a single Mn adatom on monolayer 1T-HfSe2
functional: r2SCAN+rVV10
remark: may depend on the cell and k-mesh
distance to the nearest Se atom (at the easiest hop's saddle): 2.35 Å
height above the clean surface's outermost atom (at the easiest hop's saddle): 1.05 Å
Bader charge (at the easiest hop's saddle): 0.85 e
magnitude of its Hirshfeld spin moment (at the easiest hop's saddle): 4.17 μB

single Ir atom adsorbed on monolayer WSe2
functional: r2SCAN+rVV10
distance to the nearest Se atom (at the easiest hop's saddle): 2.24 Å
height above the clean surface's outermost atom (at the easiest hop's saddle): 1.88 Å
Bader charge (at the easiest hop's saddle): -0.12 e
magnitude of its Hirshfeld spin moment (at the easiest hop's saddle): 0.96 μB